Within HSE06, a Sn atom occupying a Te lattice site (Sn_Te) in rhombohedral antimony(III) telluride (space group R-3m, no. 166) (on the 6c site with 3 Sb neighbours at a mean 3.00 Å) (remark: an unsure finite-size correction; a lower state may be missing; spin-orbit coupling matters here, and is left out; may be too deep; a charge may not be stable; this method missed its lab check) is found to have a transition level above valence band (0/-1) of 0.00 eV, a transition level below conduction band (0/-1) of 0.47 eV and a transition level above valence band (-1/-2) of 0.06 eV.

Within r2SCAN, Ca on Ga's site next to a vacancy of O in β-Ga2O3 (space group C2/m) (on the Ga site with 4 O neighbours at a mean 1.84 Å and the O site with 3 Ga neighbours at a mean 1.91 Å, net spin 1 μB at charge +2 and 0 μB at charge +1, in a metastable form at charge +1) (remark: one charge would lose its carrier to a band; this method missed its lab check) is found to have a transition level above valence band (+2/+1) of -0.19 eV and a transition level below conduction band (+2/+1) of 3.21 eV.

a single Pt atom adsorbed on free-standing pentagonal PdSe2 monolayer was studied in rev-vdW-DF2 (remark: such values missed their lab check), where its transition level above valence band (-1/-2) equals 2.18 eV, its transition level below conduction band (-1/-2) equals -0.79 eV and its transition level relative to the vacuum level (-1/-2) equals -3.42 eV.

A Be atom occupying an Al lattice site (Be_Al) in alpha-aluminum oxide (net spin 3 μB at charge +2 and 2 μB at charge +1) was studied in HSE06 (remark: the spin is unsure), where its transition level above valence band (+2/+1) equals 0.39 eV and its transition level below conduction band (+2/+1) equals 7.72 eV.

Within DD-RSH-CAM, Cd on Al's site in YAl3N4 (space group Cm) (an ordered alloy, on the 2a site with 4 N neighbours at a mean 1.96 Å) (remark: a lower state may be missing; this method missed its lab check) is found to have a transition level above valence band (+1/0) of 0.57 eV, a transition level below conduction band (+1/0) of 3.69 eV, a transition level above valence band (0/-1) of 1.14 eV and a transition level below conduction band (0/-1) of 3.12 eV.

A Ru atom occupying a Pb lattice site (Ru_Pb) in galena (lead(II) sulfide) was studied in DD-RSH-CAM (remark: spin-orbit coupling matters here, and is left out; less sure for a partly filled d or f shell; this method missed its lab check), where its transition level above valence band (+1/0) equals 0.35 eV and its transition level below conduction band (+1/0) equals 0.24 eV.

Within r²SCAN with HSE06 band edges, an interstitial Ta atom (Ta_i) in ordered Sc0.125Al0.875N (space group Cm, no. 8) (an ordered alloy) (remark: a lower state may be missing; not converged with the cell's size; spin-orbit coupling matters here, and is left out; less sure for a partly filled d or f shell; the host's gap may be too narrow) is found to have a transition level above valence band (+1/0) of 3.83 eV, a transition level below conduction band (+1/0) of 1.52 eV, a transition level above valence band (0/-1) of 4.47 eV and a transition level below conduction band (0/-1) of 0.87 eV.

A defect pair of an interstitial Cr atom and Ga at a substitutional site (Cr_i–Ga_Si) in diamond cubic silicon (net spin 4 μB at charge +1 and 5 μB at charge 0) was studied in HISS (remark: this method missed its lab check), where its transition level above valence band (+1/0) equals 0.38 eV and its transition level below conduction band (+1/0) equals 1.04 eV.